{"formula": "YOF (yttrium oxide fluoride)", "sg": "Pbca", "case": "(111) facet", "xc": "r²SCAN", "remark": "perhaps lowered by a distortion", "specific surface energy [J m-2]": 1.04}
{"formula": "Cu3AlGeS5", "sg": "Cc", "case": "(150) surface", "xc": "r²SCAN", "remark": "may be polar", "specific surface energy [J m-2]": 0.60}
{"formula": "GdMnNi2Cu2", "sg": "Cmmm", "case": "(110) surface", "xc": "r²SCAN", "specific surface energy [J m-2]": 1.62}
{"formula": "Ag1 Cd3", "sg": "Fm-3m", "case": "(211) facet", "xc": "r²SCAN", "specific surface energy [J m-2]": 0.58}